Calculated properties

yttrium neptunium bromide YNpBr6 in C2 by r2SCAN+rVV10 => magnitude of m_s(Np) with SOC 3.62 μB, total spin moment (SOC included) 3.88 μB per formula unit
silver osmium bromide Ag3OsBr9 in Cc by r2SCAN+rVV10 => magnitude of m_s(Os) with SOC 1.06 μB
PbCuCmSe3 in Cmcm by r2SCAN+rVV10 => absolute local spin moment on curium including SOC 6.54 μB
potassium neptunium tin bromide KNpSnBr6 in P-31c by r2SCAN+U => magnitude of m_s(Np) with SOC 3.65 μB, total spin moment (SOC included) 3.88 μB per formula unit
lithium plutonium nitride Li12PuN6 in R-3 by r2SCAN meta-GGA => magnitude of m_s(Pu) with SOC 2.07 μB
rubidium manganese uranium selenide RbMnUSe3 in Cmcm by r2SCAN+rVV10 => magnitude of m_s(Mn) with SOC 4.03 μB, magnitude of m_s(U) with SOC 2.27 μB, total spin moment (SOC included) 2.10 μB per formula unit
sodium plutonium sulfide NaPuS2 in R-3m by r2SCAN meta-GGA => magnitude of m_s(Pu) with SOC 4.56 μB, total spin moment (SOC included) 4.85 μB per formula unit
potassium cobalt iridium sulfide KCoIrS3 in P2_1/m by r2SCAN meta-GGA => magnitude of m_s(Co) with SOC 2.09 μB
Y3ScCSb2 in Immm by r2SCAN meta-GGA => magnitude of m_s(Sc) with SOC 0.19 μB, total spin moment (SOC included) 1.35 μB per formula unit
PbCo3(CO3)4 in R32 by r2SCAN+U => magnitude of m_s(Co) with SOC 2.63 μB, total spin moment (SOC included) 3.00 μB per formula unit
Mn2RhAuN in P4/mmm by r2SCAN meta-GGA => magnitude of m_s(Mn) with SOC 3.34 μB
MoMnIr2 intermetallic in P4/mmm by r2SCAN meta-GGA => magnitude of m_s(Mo) with SOC 0.88 μB, magnitude of m_s(Mn) with SOC 2.96 μB, magnitude of m_s(Ir) with SOC 0.20 μB, total spin moment (SOC included) 1.47 μB per formula unit
Cs2MoI4Cl2 in P-1 by r2SCAN+U+rVV10 => magnitude of m_s(Mo) with SOC 2.12 μB, total spin moment (SOC included) 2.05 μB per formula unit
francium gadolinium cadmium selenide FrGdCdSe3 in Cmcm by r2SCAN+rVV10 => magnitude of m_s(Gd) with SOC 6.96 μB
HfTiCo2Cu2Al2 in P-4m2 by r2SCAN meta-GGA => magnitude of m_s(Co) with SOC 1.35 μB
TlPuCl5 in C2/c by r2SCAN+U => magnitude of m_s(Pu) with SOC 3.66 μB
CoPt9Sn2 in P4/mmm by r2SCAN meta-GGA => magnitude of m_s(Co) with SOC 2.43 μB
indium chromium tin fluoride InCrSnF6 in P3m1 by r2SCAN+U+rVV10 => magnitude of m_s(Cr) with SOC 2.39 μB, total spin moment (SOC included) 3.00 μB per formula unit
CmTeCl in P4/nmm by r2SCAN+rVV10 => absolute local spin moment on curium including SOC 6.64 μB, total spin moment (SOC included) 6.84 μB per formula unit
UOs4B4 in I41/acd by r2SCAN meta-GGA => magnitude of m_s(U) with SOC 1.44 μB
rhodium neptunium ruthenium oxide RhNpRuO6 in P-31c by r2SCAN meta-GGA => magnitude of m_s(Np) with SOC 1.01 μB, magnitude of m_s(Ru) with SOC 0.65 μB
strontium zirconium osmium oxide Sr2ZrOsO6 in C2/m by r2SCAN meta-GGA => magnitude of m_s(Os) with SOC 0.92 μB, total spin moment (SOC included) 1.88 μB per formula unit
europium polonide (EuPo) in Fm-3m by r2SCAN+rVV10 => magnitude of m_s(Eu) with SOC 6.89 μB, total spin moment (SOC included) 6.99 μB per formula unit
silver lead iridium oxide AgPb2IrO6 in R3 by r2SCAN meta-GGA => magnitude of m_s(Ir) with SOC 0.32 μB